Crystal, Case, Functional, Remark, Result
the reaction Ru(C2H5)(Cp)* → Ru(C2H5)* + (Cp)* on Ru(10-11), -, rev-vdW-DF2, "the barrier may be too low, as DFT didn't follow the whole path", Ru-C distance in the transition state (breaking bond) 2.70 Å; magnitude of the transition state's imaginary frequency (rigid slab) 41 cm-1; net Bader charge on the adsorbate in the transition state -0.43 e
the reaction Ru(CO)4* → Ru(CO)3* + CO* on Al-terminated RuAl(100) precovered with 7.4 CO per nm², 1.07 nm² cell, rev-vdW-DF2, -, Ru-C distance in the transition state (breaking bond) 2.65 Å; magnitude of the transition state's imaginary frequency (rigid slab) 50 cm-1; net Bader charge on the adsorbate in the transition state -1.79 e; zero-point correction to the forward barrier -0.01 eV